DFT results

compound, space group, case, method, remark, result
rhombohedral antimony tritelluride, "R-3m, rhombohedral", under +3.6% shear between [11-20] and [1-100], M06-SX, -, computed lowest direct band-gap energy E_dir 0.407 eV
hexagonal Ba2 Cu1 Li1 Sb2, "P-6m2, hexagonal", -, DFT-PBEsol, doubtful: the gap is so narrow that the bands may be inverted, hole effective mass mh* harmonically averaged over directions 0.124 m0